formula, system, method, remark, isotropic part of the ²⁵Mg hyperfine tensor [MHz], axial component b of the ²⁵Mg hyperfine tensor (A_∥ = A_iso + 2b) [MHz]
periclase (MgO), "Li atom occupying a Mg lattice site (Li(Mg)), charge +1, spin 1, about Cs symmetry, nucleus: Mg with 6 O at 2.01 to 2.23 Å, 2.23 Å from the atom with the most spin, mean of 2 alike", HSE06, "HSE06, which gave the structure, may spread the hole too far; the isotropic part lacks core polarization", 3.03, -0.30